DFT results

* C4 Hf1 Si2 W1 in P3m1, trigonal, N_{C} (next to 4 Si), 1 out of 16: r2SCAN meta-GGA density of states within about 0.4 eV of the Fermi energy 0.348 states/eV per atom
* Fe11 Ru1 Si2 in R3m, rhombohedral, far configuration: DFT (PBEsol) density of states within about 0.4 eV of the Fermi energy 0.884 states/eV per atom, near-EF spin polarization 25.03 %, total magnetic moment per cell 45.51 μB, maximum atom-resolved spin moment 2.430 μB, pair interaction energy (negative = attractive) -0.530 eV
* Cu4 Pd1 Sb3 Sr2 in C222, orthorhombic, As_{Sb} (4-fold site), 1 out of 9: DFT (PBEsol) density of states within about 0.4 eV of the Fermi energy 0.296 states/eV per atom
* Cu3 Ga1 Sr4 in Pmm2, orthorhombic, neutral V_{Sr} (next to 6 Cu, 1 Ga and 6 Sr), supercell size: 32 atoms: vdW-DF2 density of states within about 0.4 eV of the Fermi energy 0.641 states/eV per atom
* Co1 Ni4 Si10 in C2/m, monoclinic, Ge_{Si} (site 1 of 5), 1 out of 30: DFT-LDA density of states within about 0.4 eV of the Fermi energy 0.240 states/eV per atom
* δ′-NbN in P63/mmc, B substituting for N, 1 in 18: r2SCAN+D3(BJ) density of states within about 0.4 eV of the Fermi energy 0.252 states/eV per atom
* Ag1 La2 Pd4 Sb3 in C222, orthorhombic, As_{Sb} (5-fold site), 1 out of 9: HSE06 hybrid DFT density of states within about 0.4 eV of the Fermi energy 0.296 states/eV per atom
* ScGeSb in P4/nmm: DFT (PBEsol) (remark: doubtful) density of states within about 0.4 eV of the Fermi energy 0.662 states/eV per atom
* neptunium disilicide in C2/c, monoclinic, neutral V_{Np}, supercell size: 24 atoms: DFT (PBEsol) density of states within about 0.4 eV of the Fermi energy 1.812 states/eV per atom, near-EF spin polarization 8.13 %, total magnetic moment per cell 3.897 μB, maximum atom-resolved spin moment 3.364 μB
* Nb1 W2 in P-3m1, trigonal: HSE12s density of states within about 0.4 eV of the Fermi energy 0.425 states/eV per atom
* C3 Si4 Sn3 in P1, triclinic, neutral O_{i}, supercell size: 30 atoms: HSE06 hybrid DFT density of states within about 0.4 eV of the Fermi energy 0.125 states/eV per atom
* Nb2AsP in Imm2: DFT (PBEsol) density of states within about 0.4 eV of the Fermi energy 0.262 states/eV per atom
* C5 Si4 W1 in R3m, rhombohedral, vanadium-on-tungsten substitution, 1 out of 4: r2SCAN meta-GGA density of states within about 0.4 eV of the Fermi energy 0.204 states/eV per atom
* Hf3 Se4 Te4 Ti1 in P3m1, trigonal, Bi_{Se} (site 3 of 4), 1 out of 12: r2SCAN+D3(BJ)-ATM density of states within about 0.4 eV of the Fermi energy 0.336 states/eV per atom
* Al1 Ca2 Ga3 Ir4 in P-4m2, tetragonal, neutral V_{Ga} (4-fold site), supercell size: 30 atoms: optB88-vdW density of states within about 0.4 eV of the Fermi energy 0.482 states/eV per atom
* GeSi15 in R3: LAK (remark: doubtful) density of states within about 0.4 eV of the Fermi energy 0.047 states/eV per atom